First-principles data

Task: estimate the LDA result for a molybdenum dopant on a niobium site (Mo_Nb) in SbNbS4 (P3m1) (1 in 4).
Answer: density of states within about 0.4 eV of the Fermi level 0.484 states/eV per atom

Q: What does r2SCAN give for the (110) surface of Ta3MoCo2 (Fmm2) (4.2 Å film)?
A: The work function is 4.14 eV.

Q: What does PBEsol give for a cadmium dopant on a gallium site (Cd_Ga) (site 4 of 4) in a sheet of ordered GaSe0.75S0.25 (1 in 16)?
A: The lattice constant a is 3.746 Å, the lattice constant b is 6.491 Å, the height between the outermost atoms is 4.863 Å, the mean distance from the doped site to its 4 nearest neighbours is 2.597 Å and the change in area per atom is 1.875 %.

Task: estimate the PBE result for the (001) face of tetragonal WSi2 (I4/mmm) (3.9 Å film) (remark: doubtful: it includes the strain energy of another functional's geometry).
Answer: surface energy 2.40 J/m²

Task: estimate the PBEsol result for the (10-11) face of Ca2P (R-3m) (10.6 Å film).
Answer: work function 2.61 eV

Q: What does PBEsol give for Fe substituting for Mo (next to 3 S, 2 Se and 1 Te) in a sheet of Mo2S2SeTe (12.5% Fe) (remark: doubtful)?
A: The ionization potential is 4.19 eV.

Task: estimate the PBEsol result for the (11-20) surface of ZnSiP2 (P3m1) (7.5 Å film).
Answer: surface energy 0.60 J/m²

Q: What does PBEsol give for a neutral tin monovacancy (V_Sn) in Ca3SnH2 (Cmcm) (24-atom cell) (remark: doubtful: the moment doesn't fit the electron count, so bands are partly filled on this k-mesh)?
A: The net spin moment of the cell is 0.956 μB and the largest spin moment on one atom is 0.031 μB.

Q: What does PBE give for a neutral fluorine monovacancy (V_F) (next to 3 H) in KH3F4 (R-3c) (32-atom cell)?
A: The net spin moment of the cell is 1.001 μB and the largest spin moment on one atom is 0.065 μB.

Task: estimate the r²SCAN+D3(BJ) result for AlB5N5As (P1).
Answer: lattice constant a 2.520 Å, lattice constant b 6.666 Å, lattice constant c 9.076 Å, density 2.531 g/cm³, mean distance to the nearest neighbour 1.529 Å and mean distance from Al to its nearest neighbour 1.843 Å

Q: What does r2SCAN give for the (11-20) face of LiCrPBr (P3m1) (7.0 Å film)?
A: The net moment is 0.75 μB per atom.

Q: What does LDA give for SnGeSb4S8 (Cm)?
A: The energy of formation is -0.32 eV per atom.

Q: What does PBEsol give for TaNbN (P4/nmm)?
A: The volume is 12.8 Å³ per atom.

Task: estimate the PET-MAD-S 1.6 (machine-learned potential) result for AlGa7As4Sb4 (P3m1).
Answer: transverse speed of sound in a polycrystal 2.558 km/s and elastic Debye temperature 285.6 K

Q: What does PBEsol give for a neutral titanium monovacancy (V_Ti) in L12 TiZn3 (Pm-3m) (32-atom cell)?
A: The mean outward shift of the defect site's first shell of neighbours is -0.055 Å and the largest shift of a host atom is 0.055 Å.

Q: What does PBEsol give for the (110) face of LaOBiTe2 (P4/nmm) (8.5 Å film)?
A: The calculated band gap is 0.36 eV.